hybrid DFT (HSE06) gives Y6Al2C (space group Fm-3m) (on the lattice of Y6Al2O) a density of states N(E) averaged over approximately E_F ± 0.2 eV of 0.571 states/eV per atom.

revM06 predicts that BaSb2O4 (space group R-3m, #166) has a calculated minimum vertical band gap of 4.938 eV.

rVV10 gives CH5NO2 (space group Pc, #7) (at 2 GPa) (remark: without LO-TO splitting) an ω_max(Γ) of 3168 cm-1.

DFT (PBEsol) predicts that ordered Mg0.4Cd0.6Se (space group R-3m, #166) ([1-100]–[11-20] shear strain: +3.6%) has a total energy per atom referenced to zero strain of 3.244 meV atom⁻¹ and a shear component of the stress tensor of 1.340 GPa.